crystal; symmetry; system; method; remark; result
α-quartz SiO₂(0001) with Si–O–Si bridges closing the surface and no hydroxyls; -; "N atom (in C3H8N; bonded to 2 C, and to 2 Si of the surface) of the adsorbed product of the step Hf(NEtMe)4 → Hf(NEtMe)3* + NEtMe*, 0.70 nm⁻² coverage"; HSE06 ΔSCF on r2SCAN+rVV10 geometries; "not checked against measurements; the product may have lower forms"; core-level N 1s binding-energy shift (relative to N bonded to 2 C and Hf in gaseous Hf(NEtMe)4) 3.57 eV
cubic In₂O₃; -; In-site Mo complexed with O-site N, +2 charge state, on the indium site with 6 oxygen neighbors between 2.13 and 2.23 Å; DFT-r2SCAN; such values missed their lab check; "initial-state O 1s binding-energy shift from the perfect crystal (one atom 2.1 Å from the defect's centre) 1.47 eV; initial-state O 1s binding-energy shift from the perfect crystal (one atom 2.3 Å from the defect's centre, the lower in value of 2 sorts there) 0.84 eV; initial-state O 1s binding-energy shift from the perfect crystal (one atom 2.3 Å from the defect's centre, the higher in value of 2 sorts there) 1.58 eV; initial-state O 1s binding-energy shift from the perfect crystal (one atom 2.4 Å from the defect's centre) 1.50 eV; initial-state O 1s binding-energy shift from the perfect crystal (one atom 3.2 Å from the defect's centre) 0.55 eV; initial-state O 1s binding-energy shift from the perfect crystal (one atom 3.5 Å from the defect's centre) 0.76 eV"
a-GaZnO (Ga:Zn = 1:5); -; "Zn atom (bonded to 4 O; 2.92 Å from the defect) at an O vacancy (charge 0; the missing O was bonded to 4 Zn; nearest metals Zn at 1.5 Å, Zn at 1.7 Å, Zn at 2.4 Å, Zn at 2.9 Å and Zn at 3.0 Å)"; LAK on r2SCAN geometries; "such values missed their lab check; a learned potential made the glass; includes a lasting rearrangement of the glass; the sign means little, as η is near 1"; quadrupole coupling C_Q of ⁶⁷Zn 44.6 MHz
amorphous Ga-Zn oxide (Ga:Zn = 5:1); -; "O atom (bonded to 2 Ga and 1 Zn; 3.56 Å from the defect) at an O vacancy (charge 0; the missing O was bonded to 3 Ga; nearest metals Ga at 1.6 Å, Ga at 1.7 Å, Ga at 2.1 Å, Zn at 2.8 Å and Ga at 3.0 Å)"; HSE06 on r2SCAN geometries; "such values missed their lab check; a learned potential made the glass"; quadrupole coupling C_Q of ¹⁷O 5.95 MHz
zinc-blende GaAs; F-43m; interstitial Ru, net spin 1 μB at charge +1 and 2 μB at charge 0; DFT-r2SCAN; -; "mass-weighted displacement ΔQ between the charge states (+1/0) 2.83 amu^½ Å; largest displacement of an atom between the charge states (+1/0) 0.08 Å"
amorphous phase of In-Ga-Zn-O with 2:3:1 cation stoichiometry; -; O atom (bonded to 1 In, 1 Ga and 2 Zn at 1.89 to 2.15 Å), undefected host, quenched structure no. 8; DFT-r2SCAN; "such values missed their lab check; a learned potential made the glass"; "quadrupole coupling C_Q of ¹⁷O -2.57 MHz; field-gradient asymmetry η 0.64"
free-standing 8-cation-layer film of hexagonal P-3m1 La₂O₃ with (101̄0) faces; -; Miller indices referred to a 3.9 × 3.9 × 6.1 Å cell, clean surface; r2SCAN+rVV10; this method missed its lab check; change from the bulk in the spacing between cation layers 7 and 8 (counted from the face with the higher vacuum level) -1.6 %
amorphous In-Ga-Zn oxide (In:Ga:Zn = 1:2:1); -; "O atom (bonded to 1 In and 2 Ga; 3.30 Å from the defect) at an O vacancy holding one H (charge +1; as H on metal; the missing O was bonded to 1 In and 2 Ga; nearest metals Ga at 1.7 Å, In at 2.7 Å, Ga at 2.9 Å, Ga at 3.0 Å and Zn at 3.1 Å)"; DFT-r2SCAN; "not checked against measurements; a learned potential made the glass; without the cell's charged background, about 0.2 eV higher per unit of positive charge; with the core hole its sign may differ"; "initial-state O 1s binding-energy shift (relative to its element's mean in the defect-free film) 0.10 eV; initial-state O 1s binding-energy shift (relative to the same atom without the defect) 0.19 eV"
4H-SiC; P6₃mc; Si-on-C antisite complexed with Si-site Ti, 4H polytype, charge -1, spin 1/2, on the quasi-cubic site of C and the quasi-cubic site of Si, about Cs symmetry, nucleus: Si with 4 C at 1.83 to 1.90 Å, 3.23 Å from the atom with the most spin, mean of 2 alike; DD-PBE0 on HSE06 geometries; the isotropic part lacks core polarization; "isotropic ²⁹Si hyperfine coupling a -23.6 MHz; axial ²⁹Si hyperfine coupling b (A∥ = a + 2b) -1.09 MHz"
N dopant at the O site of amorphous In-Ga-O with cation ratio In:Ga = 1:5; -; charge -1, as a nitride ion, with N bonded to Ga at 1.87 Å, Ga at 1.87 Å, Ga at 2.03 Å, Ga at 2.21 Å; DFT-r2SCAN; a learned potential made the glass; "highest harmonic wavenumber of the defect's atoms, with the host held 760 cm-1; Bader charge of that N -1.62 e"
the aqueous equilibrium [Ru(OH)4(H2O)2] + NO3⁻ + H⁺ ⇌ [Ru(NO3)(OH)3(H2O)2] + H2O; -; ligand, in any protonation state: nitrate; r2SCAN-D4/SMD//B3LYP-D4 with 12 explicit outer waters; not checked against measurements, and ωB97M-V/SMD's mean absolute error on binding constants is 2.5 log units; log10 of the equilibrium constant at 25 °C 0.0
antipolar orthorhombic Pbca ZrO₂; -; epitaxially strained to the (011) plane of the polar phase at -2% biaxial strain, in its own lowest-energy orientation; DFT-r2SCAN; not checked against measurements; "shortest edge of the pseudocubic cell 5.050 Å; middle edge of the pseudocubic cell 5.088 Å; longest edge of the pseudocubic cell 5.180 Å"